First-principles data

r2SCAN shifted to the HSE06 gap gives potassium orthosilicate (P21/c) a lowest photon energy with direct absorption coefficient α_dir ≥ 1 μm⁻¹ of 5.69 eV, a calculated absorption onset relative to the band gap of 1.04 eV, a lowest photon energy with direct absorption coefficient α_dir ≥ 10 μm⁻¹ of 6.17 eV, a 589 nm absorption coefficient due to k-conserving transitions of 0.00 per μm and a η_max of an ideal 0.5 μm thick solar cell (direct transitions only) of 0.0 %.

HSE gives Ag1 K1 Po1 (P4/nmm) a calculated band-gap energy of 0.79 eV.

r²SCAN predicts that Pt3 Rh1 Sn4 (P2/m) has a single-crystal elastic constant C44 of 25.7 GPa, a single-crystal elastic constant C55 of 70.6 GPa, a single-crystal elastic constant C66 of 72.3 GPa, a single-crystal elastic constant C15 of 0.0 GPa, a single-crystal elastic constant C25 of 1.8 GPa and a single-crystal elastic constant C35 of -1.1 GPa.

r²SCAN gives Cd2 F8 Mg1 Pb1 (P2/m) an electron mass in a direction 3° away from the perpendicular to the b–c plane of 0.80 mₑ, an effective mass of electrons along the crystallographic b axis of 1.0 mₑ and a me* at 3° from c of 1.1 mₑ.